Computed values

Calculations on SbN2F5 [Immm] with rVV10 (remark: without LO-TO splitting) yield a highest zone-center phonon frequency of 2324 cm-1.
With MACE-MPA-0 (machine-learned potential), we obtain for orthorhombic NbRu5 [No. 65] (on the lattice of NbNi5) (remark: without LO-TO splitting) a highest zone-center phonon frequency of 332 cm-1.